## a shorted capacitor of polar (Pca21) Hf0.5Zr0.5O2 (111) between Rh(111) electrodes, 6 cation planes thick, ordered alloy, fcc Rh strained to fit the film, abrupt single-domain model, polarization counted from cubic fluorite, with 1/2 O added and 1/2 H added for each outermost cation at its top interface, polarized away from the top interface, at the interface that the polarization points away from
r2SCAN+rVV10 results
remark: not checked against measurements
areal density of Zr(film)–Rh(electrode) contacts: 2.2 per nm²
length of the shortest contact between zirconium in the film and rhodium in the electrode: 3.79 Å
interatomic distance averaged over Zr(film)···Rh(electrode) contacts: 3.79 Å